Task: estimate the r²SCAN result for crystalline Re on amorphous HfSiO4 with 7 O/nm² between them (remark: a learned potential made the glass).
Answer: vacuum work function of the separated metal slab 5.533 eV and unrelaxed Wad 0.756 J m⁻²

Q: What does r²SCAN give for largely disordered CdPt on amorphous HfO2 with 4.5 O/nm² between them (remark: a learned potential made the glass)?
A: The vacuum work function of the separated metal slab is 5.182 eV.

Q: What does r²SCAN give for a-HfO2 with a crystalline Tc metal gate, with 4.5 interfacial O atoms per nm² (remark: a learned potential made the glass)?
A: The vacuum work function of the separated metal slab is 5.482 eV and the unrelaxed Wad is 2.668 J m⁻².

Q: What does r²SCAN give for largely disordered AlCd on amorphous Al2O3 with 2 O/nm² between them (remark: a learned potential made the glass)?
A: The vacuum work function of the separated metal slab is 4.775 eV and the unrelaxed Wad is 2.330 J m⁻².

Task: estimate the r²SCAN result for a-ZrO2 with a crystalline NbTiC2 metal gate, with 4.5 interfacial O atoms per nm² (remark: a learned potential made the glass).
Answer: vacuum work function of the separated metal slab 5.058 eV

Task: estimate the r²SCAN result for a-Al2O3 with a crystalline Cd3Al metal gate (remark: a learned potential made the glass).
Answer: vacuum work function of the separated metal slab 4.063 eV and unrelaxed Wad 0.613 J m⁻²

Q: What does r²SCAN give for a-HfO2 with a largely disordered AlHf metal gate, with 4.5 interfacial O atoms per nm² (remark: a learned potential made the glass)?
A: The vacuum work function of the separated metal slab is 3.884 eV.

Task: estimate the r²SCAN result for a-Al2O3 with a crystalline YZrN2 metal gate, with 4.5 interfacial O atoms per nm² (remark: a learned potential made the glass).
Answer: vacuum work function of the separated metal slab 4.606 eV

Task: estimate the r²SCAN result for a-Al2O3 with a crystalline MoRu metal gate, with 4.5 interfacial O atoms per nm² (remark: a learned potential made the glass).
Answer: vacuum work function of the separated metal slab 5.123 eV and unrelaxed Wad 1.705 J m⁻²

Q: What does r²SCAN give for a-HfO2 with a crystalline Zr3NbN4 metal gate, with 2 interfacial O atoms per nm² (remark: a learned potential made the glass)?
A: The vacuum work function of the separated metal slab is 4.821 eV and the unrelaxed Wad is 4.119 J m⁻².

Task: estimate the r²SCAN result for a-ZrO2 with a Ru3Sb metal gate (remark: a learned potential made the glass).
Answer: vacuum work function of the separated metal slab 4.472 eV and unrelaxed Wad 0.410 J m⁻²

Task: estimate the r²SCAN result for a-Al2O3 with an Y3Hf metal gate (remark: a learned potential made the glass).
Answer: vacuum work function of the separated metal slab 2.985 eV

Q: What does r²SCAN give for a-HfO2 with a crystalline Zr3MoN4 metal gate, with 2 interfacial O atoms per nm² (remark: a learned potential made the glass)?
A: The vacuum work function of the separated metal slab is 4.783 eV and the unrelaxed Wad is 3.976 J m⁻².

Q: What does r²SCAN give for largely disordered LuZn on amorphous Al2O3 (remark: a learned potential made the glass)?
A: The vacuum work function of the separated metal slab is 3.093 eV and the unrelaxed Wad is 3.929 J m⁻².

Task: estimate the r²SCAN result for a-HfO2 with a BiZn metal gate (remark: a learned potential made the glass).
Answer: vacuum work function of the separated metal slab 4.146 eV and unrelaxed Wad 0.454 J m⁻²

Task: estimate the r²SCAN result for a-HfSiO4 with a largely disordered La metal gate, with 2 interfacial O atoms per nm² (remark: a learned potential made the glass).
Answer: vacuum work function of the separated metal slab 2.743 eV

Task: estimate the r²SCAN result for a-HfO2 with a crystalline Ta3WN4 metal gate, with 7 interfacial O atoms per nm² (remark: a learned potential made the glass).
Answer: vacuum work function of the separated metal slab 6.769 eV

Q: What does r²SCAN give for a-HfO2 with a largely disordered HfTl metal gate, with 2 interfacial O atoms per nm² (remark: a learned potential made the glass)?
A: The vacuum work function of the separated metal slab is 4.247 eV and the unrelaxed Wad is 3.364 J m⁻².

Q: What does r²SCAN give for a-Al2O3 with a crystalline WYN2 metal gate, with 7 interfacial O atoms per nm² (remark: a learned potential made the glass)?
A: The vacuum work function of the separated metal slab is 3.672 eV.

Q: What does r²SCAN give for a-ZrO2 with a Ni3Co metal gate (remark: a learned potential made the glass)?
A: The vacuum work function of the separated metal slab is 4.387 eV and the unrelaxed Wad is 1.868 J m⁻².

Q: What does r²SCAN give for a-HfO2 with a crystalline Ti3Nb metal gate, with 4.5 interfacial O atoms per nm² (remark: a learned potential made the glass)?
A: The vacuum work function of the separated metal slab is 4.169 eV and the unrelaxed Wad is 3.775 J m⁻².

Q: What does r²SCAN give for Nb3V on amorphous Al2O3 (remark: a learned potential made the glass)?
A: The vacuum work function of the separated metal slab is 3.868 eV and the unrelaxed Wad is 2.974 J m⁻².

Task: estimate the r²SCAN result for a-HfO2 with a crystalline Ti3ZrN4 metal gate, with 4.5 interfacial O atoms per nm² (remark: a learned potential made the glass).
Answer: vacuum work function of the separated metal slab 5.810 eV

Q: What does r²SCAN give for largely disordered TlZn on amorphous ZrO2 with 7 O/nm² between them (remark: a learned potential made the glass)?
A: The vacuum work function of the separated metal slab is 5.128 eV.

Q: What does r²SCAN give for a-ZrO2 with a largely disordered CuHf metal gate, with 2 interfacial O atoms per nm² (remark: a learned potential made the glass)?
A: The vacuum work function of the separated metal slab is 3.848 eV and the unrelaxed Wad is 4.159 J m⁻².

Q: What does r²SCAN give for a-HfO2 with a crystalline Mo3Ru metal gate, with 4.5 interfacial O atoms per nm² (remark: a learned potential made the glass)?
A: The vacuum work function of the separated metal slab is 5.378 eV and the unrelaxed Wad is 2.896 J m⁻².

Q: What does r²SCAN give for a-HfO2 with a largely disordered Tl3Ta metal gate, with 7 interfacial O atoms per nm² (remark: a learned potential made the glass)?
A: The vacuum work function of the separated metal slab is 4.156 eV.

Q: What does r²SCAN give for a-ZrO2 with a Co3V metal gate (remark: a learned potential made the glass)?
A: The vacuum work function of the separated metal slab is 4.200 eV and the unrelaxed Wad is 2.364 J m⁻².

Task: estimate the r²SCAN result for a-Al2O3 with a Ba3Nb metal gate (remark: a learned potential made the glass).
Answer: vacuum work function of the separated metal slab 2.283 eV